First-principles data

Task: estimate the PBEsol on HSE06 geometries result for a substitutional S impurity at the O site adjacent to a substitutional S impurity at the O site in monoclinic Ga2O3 (charge state +1, total spin 1/2, O sites with CN = 3 (avg. O–Ga 1.91 Å) and CN = 3 (avg. 1.91 Å), point group ≈ Ci) (remark: this charge is never the stable one).
Answer: combined contribution of all gallium atoms to the net spin magnetisation 0.11 electrons, combined contribution of all oxygen atoms to the net spin magnetisation 0.21 electrons and combined contribution of all sulfur atoms to the net spin magnetisation 0.68 electrons

Task: estimate the r²SCAN on HSE06 geometries result for Ga on Zr's site in monoclinic ZrO2 in P21/c (charge 0, spin 1/2, about C1 symmetry) (remark: a lower, rearranged state exists).
Answer: combined contribution of all gallium atoms to the net spin magnetisation -0.01 electrons, combined contribution of all oxygen atoms to the net spin magnetisation 1.04 electrons and combined contribution of all zirconium atoms to the net spin magnetisation -0.03 electrons

Task: estimate the HSE06 result for a substitutional W impurity at the In site adjacent to a substitutional Li impurity at the Zn site in InGaZnO4 in P2/m, No. 10 (Ga and Zn ordered in rows, charge 0, spin 1, on the In site with 6 O at a mean 2.19 Å, about C1 symmetry) (remark: sensitive to the k-mesh).
Answer: combined contribution of all gallium atoms to the net spin magnetisation 0.01 electrons, combined contribution of all indium atoms to the net spin magnetisation 0.07 electrons, combined contribution of all lithium atoms to the net spin magnetisation 0.00 electrons, combined contribution of all oxygen atoms to the net spin magnetisation 0.38 electrons, combined contribution of all tungsten atoms to the net spin magnetisation 1.53 electrons and combined contribution of all zinc atoms to the net spin magnetisation 0.01 electrons

Q: What does r²SCAN on HSE06 geometries give for a H interstitial adjacent to a substitutional Ga impurity at the Hf site in ordered Hf0.5Zr0.5O2 in Pc, No. 7 (polar orthorhombic, layer-by-layer Hf/Zr ordering on (001), defect charge -1, total spin 1/2, defect point group ≈ C1) (remark: this charge is never the stable one)?
A: The combined contribution of all gallium atoms to the net spin magnetisation is 0.31 electrons, the combined contribution of all hydrogen atoms to the net spin magnetisation is 0.23 electrons, the combined contribution of all hafnium atoms to the net spin magnetisation is 0.03 electrons, the combined contribution of all oxygen atoms to the net spin magnetisation is 0.39 electrons and the combined contribution of all zirconium atoms to the net spin magnetisation is 0.06 electrons.

Q: What does r²SCAN on HSE06 geometries give for a substitutional Ru impurity at the Ga site in GaN (+2 charge state, S = 1/2, symmetry close to Cs)?
A: The combined contribution of all gallium atoms to the net spin magnetisation is 0.07 electrons, the combined contribution of all nitrogen atoms to the net spin magnetisation is 0.32 electrons and the combined contribution of all ruthenium atoms to the net spin magnetisation is 0.60 electrons.

Task: estimate the DD-PBE0 on HSE06 geometries result for a substitutional Ti impurity at the Mg site adjacent to a substitutional Ga impurity at the Mg site in MgO (charge -1, spin 1, approx. C2v).
Answer: combined contribution of all gallium atoms to the net spin magnetisation -0.01 electrons, combined contribution of all magnesium atoms to the net spin magnetisation 0.07 electrons, combined contribution of all oxygen atoms to the net spin magnetisation 0.23 electrons and combined contribution of all titanium atoms to the net spin magnetisation 1.70 electrons